Q: What does PBEsol give for RuPSe (#14)?
A: The ρ_calc is 7.21 g/cm^3.
When it is measured, the density is 7.14 g/cm³ (arsenopyrite type, 298 K, X-ray density).

Task: estimate the r2SCAN result for Sr5PdSn4 (#2).
Answer: ρ_calc 5.02 g/cm^3, cohesive energy 3.35 eV/atom and DOS(EF) 0.26 per eV per atom

Task: estimate the r2SCAN result for GdRu2 (#194).
Answer: ρ_calc 11.11 g/cm^3, ΔE vs. competing phases -113 meV per atom, cohesive energy 5.79 eV/atom and DOS(EF) 0.97 per eV per atom

Q: What does r2SCAN give for Co7Ga (Fm-3m)?
A: The ρ_calc is 8.96 g/cm^3, the ΔE vs. competing phases is 50 meV per atom, the cohesive energy is 4.49 eV/atom and the DOS(EF) is 0.78 per eV per atom.